According to HSE06 + SOC, electrons in cubic Sr$_2$Ta$_2$O$_7$ (strontium pyrotantalate) in Fd$\bar{3}$m has a Seebeck coefficient (1e+18 cm⁻³ doping, 600 K) of -661 uV/K, a Seebeck coefficient (1e+19 cm⁻³ doping, 600 K) of -463 uV/K, a Seebeck coefficient (1e+20 cm⁻³ doping, 600 K) of -272 uV/K and a Seebeck coefficient (1e+21 cm⁻³ doping, 600 K) of -114 uV/K.

According to r²SCAN + SOC, electrons in NaBaBO3 in C2/m has a Seebeck coefficient (1e+18 cm⁻³ doping, 600 K) of -521 uV/K, a Seebeck coefficient (1e+19 cm⁻³ doping, 600 K) of -325 uV/K, a Seebeck coefficient (1e+20 cm⁻³ doping, 600 K) of -145 uV/K and a Seebeck coefficient (1e+21 cm⁻³ doping, 600 K) of -38 uV/K.

According to r²SCAN + SOC, holes in monoclinic PdSiSe$_3$ in C2/m (remark: The undoped crystal's own electrons and holes change the coefficient by 10 μV/K or more up to 10¹⁸ per cm³ at 900 K, and the second set's often at heavier doping and lower temperature too. Those values hang on the gap, and on giving electrons and holes the same relaxation time. r2SCAN usually makes a gap too narrow. HSE06 gives these bands a gap of 1.82 eV) has a Seebeck coefficient (1e+18 cm⁻³ doping, 600 K) of 736 uV/K, a Seebeck coefficient (1e+19 cm⁻³ doping, 600 K) of 538 uV/K, a Seebeck coefficient (1e+20 cm⁻³ doping, 600 K) of 344 uV/K and a Seebeck coefficient (1e+21 cm⁻³ doping, 600 K) of 171 uV/K.

According to HSE06 + SOC, electrons in La4N2Se3 in C2/c has a Seebeck coefficient (1e+18 cm⁻³ doping, 600 K) of -628 uV/K, a Seebeck coefficient (1e+19 cm⁻³ doping, 600 K) of -430 uV/K, a Seebeck coefficient (1e+20 cm⁻³ doping, 600 K) of -233 uV/K and a Seebeck coefficient (1e+21 cm⁻³ doping, 600 K) of -54 uV/K.